First-principles data

compound & case & functional & remark & mixing energy relative to isostructural In$_5$GaTe$_6$ and In$_5$AlTe$_6$ sheets [meV atom⁻¹] \\
\hline
indium aluminum gallium telluride In$_{10}$AlGaTe$_{12}$ & atomically thin sheet & AM05 & doubtful: it includes the strain energy of another functional's geometry & -0.141 \\